Simulation summary

ScMnAu4 [P4/mmm] by r²SCAN => largest atom-resolved magnetic moment 4.21 μB, μ_0M_s 0.00 T, unsigned degree of spin polarisation at EF 0.00 %, E(lowest non-FM order) − E(FM) -13 meV per magnetic atom